| crystal | symmetry | case | functional | result | expt. |
|---|---|---|---|---|---|
| NiAs-type TiTe | P6_3/mmc, #194 | at 3 GPa | r2SCAN | a 3.651 angstrom; unit-cell edge length c 7.158 angstrom; crystal density 7.051 g/cm^3; average nearest-neighbor distance 2.765 angstrom | TiTe (hP4, P63/mmc) at ambient pressure: a = 3.84 Å |
| BaSb3 (barium antimonide) | P2_1/c, #14 | -3.6% biaxial strain in the (001) plane, other dimensions held | HSE06 | theoretical E_gap 0.70 eV | - |
| Ta6O | C2/m | - | SevenNet-l3i5 (machine-learned potential) | bulk modulus K 160 GPa | - |
| intermetallic MnCuZn6 | P4/mmm, #123 | +2% biaxial strain in the (001) plane | r2SCAN | theoretical E_gap 0.00 eV | - |
| SiH2ClI | Pna21 | - | r2SCAN+D3(BJ) | V/N 23.9 Å³/atom | - |
| ZrTiSSe3 | Pm, #6 | +1.5% uniaxial strain along [001] | r2SCAN+rVV10 | a 6.040 angstrom; unit-cell edge length b 3.632 angstrom; unit-cell edge length c 6.407 angstrom; crystal density 4.821 g/cm^3; average nearest-neighbor distance 2.536 angstrom; shortest S–neighbor distance in the first coordination shell 2.449 angstrom | - |
| C6H9N3Se2 | P2_1, #4 | - | rVV10 | V/N 12.9 Å³/atom | - |
| CaMg2Hf9C3 (calcium magnesium hafnium carbide) | P-3m1, #164 | - | r2SCAN | density of states within about 0.4 eV of the Fermi energy 0.575 states/eV per atom | - |